Calculated properties

crystal	case	functional	remark	result
non-crystalline HfO2 with 6.7 surface OH groups per square nanometer	reaction HfCl4 → HfCl3* + Cl* at a full inhibitor layer of 1,2,4-triazole (bound by triazole + OH* → C2H2N3* + H2O; 4.2 per nm²), surface cell area 1.19 nm², p = 10 Pa	transition-state theory on r2SCAN+rVV10	not checked against measurements; one patch of a glass that a learned potential made; the product can fall back, so it assumes a further step that takes 1 s; with estimated vibrations	log10 of the net rate per site in s⁻¹ at 150 °C, ignoring competing reactions -14.7; log10 of the net rate per site in s⁻¹ at 250 °C, ignoring competing reactions -12.4; log10 of the net rate per site in s⁻¹ at 350 °C, ignoring competing reactions -12.5
bare tungsten(110)	reaction Ta(NMe2)5 → Ta(NMe2)4* + NMe2* (Ta(NMe2)5 = pentakis(dimethylamido)tantalum) at a full inhibitor layer of butanethiol (bound by BuSH → C4H9S* + ½ H2; 6.1 per nm²), less one molecule per cell,, surface cell area 1.48 nm², p = 10 Pa	transition-state theory on r2SCAN+rVV10	not checked against measurements; from a constrained structure, not a true saddle; the inhibitors move aside, over an unknown barrier; the reference layer relaxed to a lower form; with estimated vibrations	activation energy for reaction out of the adsorbed state from the Arrhenius equation at 250 °C 7.49 eV; log10 A (s⁻¹), reaction from the adsorbed state, 250 °C 9.6; base-10 logarithm of the unimolecular rate constant from the adsorbed state in s⁻¹ at 250 °C -62.6; decadic logarithm of the reaction probability per incident molecule at 250 °C -76.9
bare TiN(100)	reaction [C6H5N]H* + AlH3(NMe3) → [C6H5N]AlH2(NMe3)* + H2 (AlH3(NMe3) = trihydrido(trimethylamine)aluminium) at a full inhibitor layer of aniline (bound by aniline → C6H6N* + ½ H2; 4.5 per nm²), 1.78 nm² cell, gas at 10 Pa	transition-state theory on rev-vdW-DF2//r2SCAN+rVV10	not checked against measurements; with estimated vibrations	log10(k_rev/s⁻¹) at 250 °C 4.6; decadic logarithm of the reaction probability per incident molecule at 250 °C -23.7
bare copper(111)	(ethylcyclopentadienyl)(pyrrolyl)ruthenium adsorbed on a full inhibitor layer of aniline (bound by aniline → C6H6N* + ½ H2; 5.4 per nm²), less one molecule per cell,, A = 1.48 nm² per cell	r2SCAN+rVV10	-	smallest separation between an Ru atom of the molecule and an H atom of an inhibitor 3.11 Å; precursor Ru height above the top non-hydrogen atom of the undisturbed layer 3.4 Å; sum of the Bader net atomic charges over the adsorbed molecule 0.01 e